Simulation summary

We ran HSE06 on SrAlO3 (Pm-3m) and found that its B0 is 167 GPa.

When Al2B4AsP3Sb2 (Cm) is calculated with r²SCAN, the B0 is 105 GPa.